amorphous oxide of In and Zn in the atomic ratio 1:2, metal with a share of the trapped electrons at an O vacancy holding one H (charge -1; with two electrons trapped on metals) by LAK on r2SCAN geometries (remark: such values missed their lab check, which had only other elements; a learned potential made the glass; most sites may ionize in a larger cell; some sites include a lasting rearrangement of the glass; most sites are probably less stable than at charge +1) → mean absolute ¹¹⁵In NQCC (C_Q) for 21 sites occupied by In 263 MHz, lower end of the range of ¹¹⁵In C_Q magnitudes at 21 indium sites 156 MHz, ¹¹⁵In quadrupole coupling e²qQ/h (C_Q), largest magnitude among 21 sites occupied by In 418 MHz, 1σ scatter of absolute ¹¹⁵In C_Q values over 21 sites occupied by In 64 MHz, mean absolute ¹¹⁵In NQCC (C_Q) for the 6 sites with 3 O in the first coordination shell 310 MHz, mean absolute ¹¹⁵In NQCC (C_Q) for the 10 sites with 4 O in the first coordination shell 237 MHz
non-crystalline InGaZnO4 formed by cooling at 270 kelvin per picosecond, metal with a share of the trapped electrons at an O vacancy holding one H (charge -1; with two electrons trapped on metals) by DFT (r2SCAN) (remark: such values missed their lab check, which had only other elements; a learned potential made the glass; most sites may ionize in a larger cell; some sites aren't minima in HSE06; most sites include a lasting rearrangement of the glass; most sites are probably less stable than at charge +1) → mean absolute ¹¹⁵In NQCC (C_Q) for 28 sites occupied by In 309 MHz, lower end of the range of ¹¹⁵In C_Q magnitudes at 28 indium sites 99 MHz, ¹¹⁵In quadrupole coupling e²qQ/h (C_Q), largest magnitude among 28 sites occupied by In 566 MHz, 1σ scatter of absolute ¹¹⁵In C_Q values over 28 sites occupied by In 109 MHz, mean absolute ¹¹⁵In NQCC (C_Q) for the 10 sites with 3 O in the first coordination shell 338 MHz, mean absolute ¹¹⁵In NQCC (C_Q) for the 9 sites with 4 O in the first coordination shell 263 MHz
amorphous oxide of In and Ga in the atomic ratio 1:1, nearest metal to an H on metal at an O vacancy holding one H (charge +1) by HSE06 on r2SCAN geometries (remark: such values missed their lab check, which had only other elements; a learned potential made the glass; some sites aren't minima in HSE06; some sites include a lasting rearrangement of the glass) → mean absolute ¹¹⁵In NQCC (C_Q) for 7 sites occupied by In 263 MHz, lower end of the range of ¹¹⁵In C_Q magnitudes at 7 indium sites 212 MHz, ¹¹⁵In quadrupole coupling e²qQ/h (C_Q), largest magnitude among 7 sites occupied by In 401 MHz, 1σ scatter of absolute ¹¹⁵In C_Q values over 7 sites occupied by In 68 MHz, ¹¹⁵In NQCC magnitude abs(C_Q), averaged over the 3 sites where it is bonded to 4 O and 1 H 233 MHz, ¹¹⁵In NQCC magnitude abs(C_Q), averaged over the 3 sites where it is bonded to 5 O and 1 H 247 MHz
amorphous In-Zn oxide (In:Zn = 2:1), metal atom (of those within 4 Å) whose 1s level changes most at interstitial H (charge +1) by LAK on r2SCAN geometries (remark: such values missed their lab check, which had only other elements; a learned potential made the glass; some sites include a lasting rearrangement of the glass) → mean absolute ¹¹⁵In NQCC (C_Q) for 18 sites occupied by In 242 MHz, lower end of the range of ¹¹⁵In C_Q magnitudes at 18 indium sites 122 MHz, ¹¹⁵In quadrupole coupling e²qQ/h (C_Q), largest magnitude among 18 sites occupied by In 396 MHz, 1σ scatter of absolute ¹¹⁵In C_Q values over 18 sites occupied by In 72 MHz, mean absolute ¹¹⁵In NQCC (C_Q) for the 11 sites with 5 O in the first coordination shell 258 MHz, mean absolute ¹¹⁵In NQCC (C_Q) for the 6 sites with 6 O in the first coordination shell 217 MHz